First-principles data

(1 1 0) tetragonal lanthanum dicarbide surface, 14.0 Å thick film | LDA | γ_surf: 0.77 J m⁻²
(1 1 0) PdPt2Ni surface (space group Pmmm, no. 47), 4.5 Å thick film | EAM (force field) (remark: doubtful) | γ_surf: 2.06 J m⁻²